Simulation summary

| crystal | case | theory | remark | result |
|---|---|---|---|---|
| amorphous SiO2 | one Ar atom, at one cell's lowest site, centred 3.12 Å from the nearest atom of the undisturbed glass, closest contact Ar to O 3.15 Å, at rest | r2SCAN+rVV10 | a learned potential made the glass | harmonic wavenumber of the guest with the glass held still (highest mode) 90 cm-1; harmonic wavenumber of the guest with the glass held still (2nd highest mode) 70 cm-1 |
| P-doped silica glass (PSG, atomic P/Si = 1/8, Si₃₂P₄O₇₄ supercell) | one CH4 molecule, saddle-point configuration at one amorphous cell's bottleneck, nearest atom 2.82 Å from the bottleneck center in the gas-free matrix, minimum penetrant–matrix distance H–O 2.44 Å | r2SCAN+rVV10 | the glass is a bond-switching model; bonds of the glass change; the gas only turns or shifts at the saddle; counted from a lower form of the glass; one of the path's saddles is unconfirmed, so the barrier may be too low | harmonic wavenumber of the guest with the glass held still (13th highest mode) 250 cm-1; harmonic wavenumber of the guest with the glass held still (14th highest mode) 200 cm-1 |
| amorphous SiOCN containing 11 atomic percent hydrogen (modeled as Si₄₀O₄₀N₁₈C₁₀H₁₄) | one Cl2 molecule, at one cell's bottleneck, in a ring of 11 Si, 1 C, 3 N and 7 O atoms, centred 2.12 Å from the nearest atom of the undisturbed glass, closest contact Cl to H 2.46 Å, at the transition state | r2SCAN+rVV10 | the glass is a bond-switching model; for the intact gas, which may also react with the glass | harmonic wavenumber of the guest with the glass held still (highest mode) 540 cm-1; harmonic wavenumber of the guest with the glass held still (2nd highest mode) 180 cm-1; harmonic wavenumber of the guest with the glass held still (3rd highest mode) 150 cm-1; harmonic wavenumber of the guest with the glass held still (4th highest mode) 150 cm-1; harmonic wavenumber of the guest with the glass held still (5th highest mode) 110 cm-1 |
| hydrogenated amorphous carbon with 36 atomic percent hydrogen (simulated as C₉₆H₅₄) | one triplet O2 molecule, at rest in the deepest energy well of a single cell, centered 2.33 Å from the closest atom of the undisturbed matrix, with a closest contact of 2.41 Å between O and H | r2SCAN+rVV10 | the glass is a bond-switching model; the search can miss sites where the gas takes an electron or reacts | harmonic wavenumber of the guest with the glass held still (highest mode) 1520 cm-1; harmonic wavenumber of the guest with the glass held still (2nd highest mode) 150 cm-1; harmonic wavenumber of the guest with the glass held still (3rd highest mode) 140 cm-1; harmonic wavenumber of the guest with the glass held still (4th highest mode) 110 cm-1; harmonic wavenumber of the guest with the glass held still (5th highest mode) 80 cm-1; harmonic wavenumber of the guest with the glass held still (6th highest mode) 60 cm-1 |
| amorphous Si4O5N2 | one CO molecule, at one cell's lowest site, centred 3.04 Å from the nearest atom of the undisturbed glass, closest contact C to O 2.93 Å, at rest | r2SCAN+rVV10 | a learned potential made the glass; for the intact gas, which may also react with the glass; a lower site may be missing | harmonic wavenumber of the guest with the glass held still (highest mode) 2180 cm-1; harmonic wavenumber of the guest with the glass held still (2nd highest mode) 140 cm-1; harmonic wavenumber of the guest with the glass held still (3rd highest mode) 110 cm-1; harmonic wavenumber of the guest with the glass held still (4th highest mode) 90 cm-1; harmonic wavenumber of the guest with the glass held still (5th highest mode) 80 cm-1; harmonic wavenumber of the guest with the glass held still (6th highest mode) 60 cm-1 |
| amorphous HfO2 | one Kr atom, at one cell's lowest site, centred 1.68 Å from the nearest atom of the undisturbed glass, closest contact Kr to O 2.65 Å, at rest | r2SCAN+rVV10 | a learned potential made the glass; bonds of the glass change | harmonic wavenumber of the guest with the glass held still (highest mode) 180 cm-1; harmonic wavenumber of the guest with the glass held still (2nd highest mode) 140 cm-1; harmonic wavenumber of the guest with the glass held still (3rd highest mode) 130 cm-1 |
| amorphous SiBCN containing 8 atomic percent hydrogen (modeled as Si₂₈B₂₄N₅₄C₈H₁₀) | one Kr atom, at rest in the deepest energy well of a single cell, centered 3.08 Å from the closest atom of the undisturbed matrix, with a closest contact of 3.08 Å between Kr and H | r2SCAN+rVV10 | the glass is a bond-switching model | harmonic wavenumber of the guest with the glass held still (highest mode) 40 cm-1; harmonic wavenumber of the guest with the glass held still (2nd highest mode) 30 cm-1; harmonic wavenumber of the guest with the glass held still (3rd highest mode) 20 cm-1 |
| Si₂₈B₆P₄O₇₅ model of BPSG with three B and two P for every 14 Si | one H2O molecule, transition-state geometry, one cell's bottleneck, ring composition 7 Si, 1 B, 3 P, 11 O, center 2.12 Å from the nearest unperturbed host atom, shortest guest–host distance 1.80 Å (H–O) | r2SCAN+rVV10 | the glass is a bond-switching model | harmonic wavenumber of the guest with the glass held still (highest mode) 3680 cm-1; harmonic wavenumber of the guest with the glass held still (2nd highest mode) 3570 cm-1; harmonic wavenumber of the guest with the glass held still (3rd highest mode) 1630 cm-1; harmonic wavenumber of the guest with the glass held still (4th highest mode) 690 cm-1; harmonic wavenumber of the guest with the glass held still (5th highest mode) 540 cm-1; harmonic wavenumber of the guest with the glass held still (6th highest mode) 530 cm-1 |
| hydrogenated a-Si containing 10 atomic percent hydrogen (represented by H₁₂Si₁₀₈) | one CO2 molecule, at rest in the deepest energy well of a single cell, centered 2.16 Å from the closest atom of the undisturbed matrix, with a closest contact of 2.29 Å between C and H | r2SCAN+rVV10 | a learned potential made the glass; for the intact gas, which may also react with the glass | harmonic wavenumber of the guest with the glass held still (highest mode) 2390 cm-1; harmonic wavenumber of the guest with the glass held still (2nd highest mode) 1350 cm-1; harmonic wavenumber of the guest with the glass held still (3rd highest mode) 600 cm-1; harmonic wavenumber of the guest with the glass held still (4th highest mode) 570 cm-1; harmonic wavenumber of the guest with the glass held still (5th highest mode) 170 cm-1; harmonic wavenumber of the guest with the glass held still (6th highest mode) 160 cm-1 |
| hydrogenated silicon nitride glass (SiN:H, H atomic fraction 20%) represented by Si₄₄N₆₂H₂₆ | one N2 molecule, at one cell's bottleneck, in a ring of 8 Si and 8 N atoms, centred 1.37 Å from the nearest atom of the undisturbed glass, closest contact N to H 2.02 Å, at the transition state | r2SCAN+rVV10 | the glass is a bond-switching model; for the intact gas, which may also react with the glass | harmonic wavenumber of the guest with the glass held still (highest mode) 2380 cm-1; harmonic wavenumber of the guest with the glass held still (2nd highest mode) 390 cm-1; harmonic wavenumber of the guest with the glass held still (3rd highest mode) 360 cm-1; harmonic wavenumber of the guest with the glass held still (4th highest mode) 290 cm-1; harmonic wavenumber of the guest with the glass held still (5th highest mode) 240 cm-1 |
| organosilicate glass (SiCOH) with two methyl groups to three Si (modelled as Si27C18O45H54) | one HF molecule, at one cell's lowest site, centred 1.47 Å from the nearest atom of the undisturbed glass, closest contact H to O 1.62 Å, at rest | r2SCAN+rVV10 | the glass is a bond-switching model | harmonic wavenumber of the guest with the glass held still (highest mode) 3350 cm-1; harmonic wavenumber of the guest with the glass held still (2nd highest mode) 860 cm-1; harmonic wavenumber of the guest with the glass held still (3rd highest mode) 720 cm-1; harmonic wavenumber of the guest with the glass held still (4th highest mode) 210 cm-1; harmonic wavenumber of the guest with the glass held still (5th highest mode) 110 cm-1; harmonic wavenumber of the guest with the glass held still (6th highest mode) 60 cm-1 |
| amorphous Si₄₂C₁₀O₆₄ cell representing H-free SiOC with 9 at.% C | one Ar atom, transition state at the bottleneck of one cell, in a ring of 10 Si, 1 C and 9 O atoms, centered 2.33 Å from the nearest atom of the unperturbed glass, shortest contact Ar–O 2.57 Å | r2SCAN+rVV10 | the glass is a bond-switching model | harmonic wavenumber of the guest with the glass held still (highest mode) 270 cm-1; harmonic wavenumber of the guest with the glass held still (2nd highest mode) 110 cm-1 |
| hydrogenated amorphous silicon carbonitride (SiCN:H) with 21% H (modelled as Si46N32C26H28) | one H2O molecule, at one cell's lowest site, centred 2.06 Å from the nearest atom of the undisturbed glass, closest contact H to N 1.80 Å, at rest | r2SCAN+rVV10 | the glass is a bond-switching model; for the intact gas, which may also react with the glass | harmonic wavenumber of the guest with the glass held still (highest mode) 3790 cm-1; harmonic wavenumber of the guest with the glass held still (2nd highest mode) 3090 cm-1; harmonic wavenumber of the guest with the glass held still (3rd highest mode) 1600 cm-1; harmonic wavenumber of the guest with the glass held still (4th highest mode) 900 cm-1; harmonic wavenumber of the guest with the glass held still (5th highest mode) 520 cm-1; harmonic wavenumber of the guest with the glass held still (6th highest mode) 420 cm-1 |
| Si₃₂C₁₆O₄₈H₃₂ model of organosilicate glass (SiCOH) in which one bridge in four is CH₂ | one HCl molecule, at rest in the deepest energy well of a single cell, centered 2.61 Å from the closest atom of the undisturbed matrix, with a closest contact of 2.00 Å between H and O | r2SCAN+rVV10 | the glass is a bond-switching model | harmonic wavenumber of the guest with the glass held still (highest mode) 2680 cm-1; harmonic wavenumber of the guest with the glass held still (2nd highest mode) 460 cm-1; harmonic wavenumber of the guest with the glass held still (3rd highest mode) 430 cm-1; harmonic wavenumber of the guest with the glass held still (4th highest mode) 100 cm-1; harmonic wavenumber of the guest with the glass held still (5th highest mode) 70 cm-1; harmonic wavenumber of the guest with the glass held still (6th highest mode) 50 cm-1 |
| InGaZnO₄ glass | one He atom, at rest in the deepest energy well of a single cell, centered 1.35 Å from the closest atom of the undisturbed matrix, with a closest contact of 2.55 Å between He and O | r2SCAN+rVV10 | a learned potential made the glass; bonds of the glass change | harmonic wavenumber of the guest with the glass held still (highest mode) 350 cm-1; harmonic wavenumber of the guest with the glass held still (2nd highest mode) 310 cm-1; harmonic wavenumber of the guest with the glass held still (3rd highest mode) 140 cm-1 |
| amorphous SiC:H dielectric whose H atomic fraction is 42% (represented by Si₄₀C₄₄H₆₀) | one H2O molecule, in one cell's bottleneck (nearest atom of the empty glass 1.4 Å from its center), at the TS, where the tightest contact is H···H at 1.45 Å | r2SCAN+rVV10 | the glass is a bond-switching model | harmonic wavenumber of the guest with the glass held still (7th highest mode) 210 cm-1; harmonic wavenumber of the guest with the glass held still (8th highest mode) 180 cm-1 |
| organosilicate glass (SiCOH) with one methyl group to three Si (modelled as Si30C10O55H30) | one HCl molecule, at one cell's lowest site, centred 2.72 Å from the nearest atom of the undisturbed glass, closest contact H to O 1.79 Å, at rest | r2SCAN+rVV10 | the glass is a bond-switching model | harmonic wavenumber of the guest with the glass held still (highest mode) 2570 cm-1; harmonic wavenumber of the guest with the glass held still (2nd highest mode) 540 cm-1; harmonic wavenumber of the guest with the glass held still (3rd highest mode) 460 cm-1; harmonic wavenumber of the guest with the glass held still (4th highest mode) 110 cm-1; harmonic wavenumber of the guest with the glass held still (5th highest mode) 70 cm-1; harmonic wavenumber of the guest with the glass held still (6th highest mode) 20 cm-1 |
| sp²-bonded a-BN | one Ne atom, single-cell bottleneck in a ring containing 7 boron and 7 nitrogen atoms, center-to-nearest-atom distance 2.01 Å in the pristine glass, closest approach 2.27 Å between Ne and N, evaluated at the transition state | r2SCAN+rVV10 | the glass is a bond-switching model | harmonic wavenumber of the guest with the glass held still (highest mode) 440 cm-1; harmonic wavenumber of the guest with the glass held still (2nd highest mode) 250 cm-1 |
| HfSiO₄ glass | one Ne atom, transition state at the bottleneck of one cell, in a ring of 2 Hf, 4 Si and 6 O atoms, centered 1.85 Å from the nearest atom of the unperturbed glass, shortest contact Ne–O 2.29 Å | r2SCAN+rVV10 | a learned potential made the glass | harmonic wavenumber of the guest with the glass held still (highest mode) 340 cm-1; harmonic wavenumber of the guest with the glass held still (2nd highest mode) 160 cm-1 |
| Si₂N₂O glass | one Kr atom, at one cell's bottleneck, in a ring of 6 Si, 5 N and 1 O atoms, centred 1.81 Å from the nearest atom of the undisturbed glass, closest contact Kr to N 2.46 Å, at the transition state | r2SCAN+rVV10 | a learned potential made the glass | harmonic wavenumber of the guest with the glass held still (highest mode) 280 cm-1; harmonic wavenumber of the guest with the glass held still (2nd highest mode) 180 cm-1 |
| organosilicate glass (SiCOH) with one methyl group to each Si (modelled as Si22C22O33H66) | one N2 molecule, at one cell's bottleneck, centred 1.95 Å from the nearest atom of the undisturbed glass, closest contact N to H 2.54 Å, at the transition state | r2SCAN+rVV10 | the glass is a bond-switching model; the top is approximate, as no saddle converged | harmonic wavenumber of the guest with the glass held still (highest mode) 2500 cm-1; harmonic wavenumber of the guest with the glass held still (2nd highest mode) 150 cm-1; harmonic wavenumber of the guest with the glass held still (3rd highest mode) 130 cm-1; harmonic wavenumber of the guest with the glass held still (4th highest mode) 90 cm-1; harmonic wavenumber of the guest with the glass held still (5th highest mode) 60 cm-1 |